Computed values

Within r2SCAN+SOC, hole carriers in Ba2O5Sc2 (space group P4/mmm) is found to have a highest power factor over relaxation time (with a coefficient of at least 100 microvolt per K, 300 K) of 9.0 ×10¹⁰ W/(m K² s).